First-principles data

Formula & Symmetry & Case & Functional & Remark & Result \\
\hline
LiNaRaSe4Sn & No. 82 & +1.2% strain applied along the [001] axis & DFT (PBEsol) & - & cell volume per atom 28.6 A^3/atom \\
ordered Mg0.5Cd0.5Se0.5S0.5 & No. 7 & - & DFT (r2SCAN) & - & density ρ 4.130 g/cm3; mean nearest-neighbor separation 2.515 Å; unit-cell edge length a 3.987 Å; unit cell dimension b 7.590 Å; c 7.261 Å; lattice parameter β (conventional cell) 115.0 ° \\
iridium carbide (IrC2) & No. 71 & - & DFT (r2SCAN) & - & cell volume per atom 10.1 A^3/atom \\
RuGa2 & Fddd & at 3 GPa & DFT (r2SCAN) & - & longest Ru bond length in the first coordination shell 2.723 Å; change in cell volume -1.608 % \\
intermetallic TiNi4Cu & No. 216 & constrained to the ScNi4Cu lattice & hybrid DFT (HSE06) & without LO-TO splitting & maximum zone-center phonon frequency (no LO-TO splitting) 394 cm-1 \\
intermetallic NbGa & No. 63 & under biaxial strain of -0.5% in the (010) plane & PBEsol+DMFT & - & largest screened d-shell local moment in the paramagnetic phase 0.049 Bohr magnetons; largest unscreened (instantaneous) d-shell local moment 1.733 Bohr magnetons; quasi-particle mass in units of the bare band mass 1.110 \\
CaMgZn2Al & I-4m2 & +1.5% biaxial strain in the (001) plane, other dimensions held & hybrid DFT (HSE06) & - & calculated energy band gap 0.00 eV \\
titanium indium carbide (Ti6In2C) & No. 123 & - & DFT (r2SCAN) & - & electronic DOS in a window of about ±0.2 eV centered on the Fermi energy 1.067 states/eV per atom \\
ordered HfSeTe0.5S0.5 & No. 6 & - & rVV10 & - & cell volume per atom 26.9 A^3/atom \\
beryllium cadmium zinc sulfide (BeCd2ZnS4) & No. 160 & -1.2% strain applied along the [11-20] axis & hybrid DFT (HSE06) & - & calculated energy band gap 2.55 eV \\
ordered Ba0.5Ca0.5As & No. 187 & +1% strain applied along the [1-100] axis & hybrid DFT (HSE06) & without LO-TO splitting & maximum zone-center phonon frequency (no LO-TO splitting) 229 cm-1 \\
Mo2PtS3Se3 & No. 156 & - & DFT (LDA) & doubtful: it includes the strain energy of another functional's geometry & ΔHf -0.51 eV atom⁻¹ \\
AsBiLu4PSb & No. 10 & - & hybrid DFT (HSE06) & - & ΔHf -1.37 eV atom⁻¹ \\
antiperovskite InLa3O & No. 221 & - & DFT (LDA) & - & electronic DOS in a window of about ±0.2 eV centered on the Fermi energy 0.655 states/eV per atom \\
Zr2O & P-3m1 & - & DFT (r2SCAN) & - & B0 172 GPa \\
Au4PSi & No. 166 & - & PET-OMat-S (machine-learned potential) & - & c44 20.30 GPa; νH 0.412; polycrystalline longitudinal elastic wave velocity vl 3.100 km s⁻¹; vt (polycrystal) 1.199 km s⁻¹; ΘD (elastic) 152.4 K \\
Ge3S3SeTe2 & No. 157 & - & r²SCAN+D3(BJ) & without LO-TO splitting & maximum zone-center phonon frequency (no LO-TO splitting) 327 cm-1 \\
ZnHfSb & P4/nmm & - & HISS & - & cell volume per atom 21.0 A^3/atom \\
yttrium iridium boride (Y2Ir6B) & No. 225 & - & hybrid DFT (HSE06) & - & ΔHf -0.79 eV atom⁻¹ \\
ordered HgGe0.5Si0.5As2 & No. 82 & +2% strain applied along the [001] axis & hybrid DFT (HSE06) & - & cell volume per atom 24.7 A^3/atom \\
ordered W1.5Mo1.5Rh & No. 115 & - & DFT (LDA) & doubtful & electronic DOS in a window of about ±0.2 eV centered on the Fermi energy 1.037 states/eV per atom \\
intermetallic YZrNi4Al2 & No. 187 & - & DFT (PBEsol) & - & c33 175.3 GPa; c44 48.99 GPa; νH 0.317; polycrystalline longitudinal elastic wave velocity vl 5.559 km s⁻¹; vt (polycrystal) 2.879 km s⁻¹; ΘD (elastic) 388.2 K \\
scandium calcium tin oxide (Sc2CaSnO6) & No. 146 & - & MACE-MPA-0 (machine-learned potential) & - & cell volume per atom 12.9 A^3/atom \\
CsNdS2 & P63/mmc & -1.5% biaxial strain in the (0001) plane & PBEsol+SOC & - & magnetic moment per atom 0.74 μB/atom \\
TaAu5 & P4/mmm & - & DFT (r2SCAN) & - & c-axis resistivity scaling figure of merit (ρ0λ) 16.97 10⁻¹⁶ Ω m² \\
yttrium gallium aluminum arsenide (YGa2AlAs4) & No. 121 & - & hybrid DFT (HSE06) & - & cell volume per atom 25.6 A^3/atom \\
As2BaGeO8 & No. 12 & - & GW (G0W0@r²SCAN) & - & calculated energy band gap 6.06 eV \\
magnesium ruthenium nickel carbide (MgRuNi2C) & No. 123 & - & PET-OMat-S (machine-learned potential) & - & lowest Γ-point phonon frequency excluding acoustic modes (imaginary reported as negative) 145.1 cm-1 \\
In3AlAs2Sb2 & Pmm2 & +3% uniaxial strain along [010] & DFT (LDA) & - & cell volume per atom 29.5 A^3/atom \\
spinel Ga2O4Zn & No. 227 & - & r²SCAN+D4 & - & ΔHf -2.06 eV atom⁻¹ \\
intermetallic Cs4BeBi2 & No. 166 & - & DFT (r2SCAN) & - & calculated energy band gap 1.01 eV \\
NaScSeTe & No. 24 & - & DFT (PBEsol) & - & εs 11.7 \\